DFT results

r²SCAN molecular dynamics predicts that one impact of a neutral 15 eV Ar atom on Si(100)-(2×1), with one Cl on each dimer atom (incident along the normal, aimed at a point 0.1 Å from the middle of the widest gap between the top atoms, on a line that passes 1.90 Å from Si 1.2 Å below the top and 0.15 Å from Si 2.5 Å below the top, slab at 0 K) (remark: the total energy wasn't well conserved; one trajectory, not a mean) has a max. recoil energy (target Si atoms) of 2.77 eV and a max. recoil energy (target Cl atoms) of 0.23 eV.

r²SCAN molecular dynamics predicts that one impact of a neutral 5 eV H atom on restructured model of amorphous Si$_3$N$_4$ containing NH$_2$ and NH (incident along the normal, on a line that passes 1.12 Å from N 4.2 Å below the top and 0.41 Å from Si 5.2 Å below the top, slab at 0 K) (remark: the total energy wasn't well conserved; one trajectory, not a mean; a learned potential made the glass) has a max. recoil energy (target Si atoms) of 0.25 eV, a max. recoil energy (target N atoms) of 0.17 eV and a max. recoil energy (target H atoms) of 0.04 eV.